First-principles data

Crystal; Space group; Case; experimental value; Method; Calculated electronic band gap [eV]
monoclinic BGa2InN4; Cm; at 5 GPa; -; DFT-PBE; 1.21
GeSb2S4; R3m; -; -; rVV10; 0.21
3C-SiC; F-43m; +2.4% uniaxial strain along [001]; unstrained SiC (3C, F-43m): band gap = 2.36 eV (300 K); GW (G0W0@LDA); 2.11
trigonal AlGaN2; P3m1; -; -; DFT (LDA); 3.02